[r²SCAN+rVV10] slab model of the orthorhombic Pca21 Hf₀.₅Zr₀.₅O₂ (111) surface (free-standing, 5 cation layers), polar c axis, alternating Hf/Zr planes, 1 × (F⁻ added to the positive face, O → F on the negative face) per 45 Å² surface cell (remark: not checked against measurements): separation of cation layers 1 and 2 (layer 1 at the face with positive polarization charge) = 2.955 Å, separation of cation layers 2 and 3 (layer 1 at the face with positive polarization charge) = 2.944 Å, separation of cation layers 3 and 4 (layer 1 at the face with positive polarization charge) = 2.952 Å, separation of cation layers 4 and 5 (layer 1 at the face with positive polarization charge) = 2.937 Å
[r²SCAN+rVV10] slab model of the orthorhombic Pca21 ZrO₂ (001) surface (free-standing, 6 cation layers), c is the polar axis, 1 O per 27 Å² exchanged for Cl on each surface (2 Cl per O), faces assigned from the as-cleaved polarization (remark: not checked against measurements; the film left that phase as it relaxed, and what it became depends on the search): separation of cation layers 1 and 2 (layer 1 at the face with positive polarization charge) = 2.361 Å, separation of cation layers 2 and 3 (layer 1 at the face with positive polarization charge) = 2.710 Å, separation of cation layers 3 and 4 (layer 1 at the face with positive polarization charge) = 2.360 Å, separation of cation layers 4 and 5 (layer 1 at the face with positive polarization charge) = 2.710 Å, separation of cation layers 5 and 6 (layer 1 at the face with positive polarization charge) = 2.361 Å
[r²SCAN+rVV10] a free-standing (0001) film of 3 cation layers cut from wurtzite (P63mc) GaN, 2×2 cell, with 1 × (N³⁻ added on the positive face and N³⁻ taken off on the negative face) per 35 Å² cell (remark: not checked against measurements): separation of cation layers 1 and 2 (layer 1 at the face with positive polarization charge) = 2.607 Å, separation of cation layers 2 and 3 (layer 1 at the face with positive polarization charge) = 2.591 Å
[r²SCAN+rVV10] slab model of the orthorhombic Pca21 HfO₂ (111) surface (free-standing, 5 cation layers), polarization along c, 1 F⁻ adsorbed on the positive surface and 1 O replaced by F on the negative surface per 45 Å² cell (remark: not checked against measurements): separation of cation layers 1 and 2 (layer 1 at the face with positive polarization charge) = 2.942 Å, separation of cation layers 2 and 3 (layer 1 at the face with positive polarization charge) = 2.936 Å, separation of cation layers 3 and 4 (layer 1 at the face with positive polarization charge) = 2.943 Å, separation of cation layers 4 and 5 (layer 1 at the face with positive polarization charge) = 2.927 Å
[r²SCAN+rVV10] isolated slab of 4 cation layers cleaved from bulk rutile GeO₂ (P42/mnm) along the (110) plane, uncapped, biaxial strain: -2% (remark: not checked against measurements): interlayer separation Δz between cation planes 1 and 2 (plane 1 at the surface, two-face average) = 3.152 Å, interlayer separation Δz between cation planes 2 and 3 (plane 1 at the surface, two-face average) = 3.172 Å
[r²SCAN+rVV10] isolated slab of 6 cation layers cleaved from bulk rutile SnO₂ (P42/mnm) along the (101) plane, uncapped, biaxial strain: -2% (remark: not checked against measurements): interlayer separation Δz between cation planes 1 and 2 (plane 1 at the surface, two-face average) = 2.653 Å, interlayer separation Δz between cation planes 2 and 3 (plane 1 at the surface, two-face average) = 2.711 Å, interlayer separation Δz between cation planes 3 and 4 (plane 1 at the surface, two-face average) = 2.691 Å